crystal & functional & nearest-neighbour C_ads–Ir_surf distance [angstrom] & nearest-neighbour Si_ads–Ir_surf distance [angstrom] & intramolecular C–Si bond length of the adsorbed species [angstrom] \\
\hline
SiC* on Ir(111) & rev-vdW-DF2 & 1.95 & 2.42 & 1.94 \\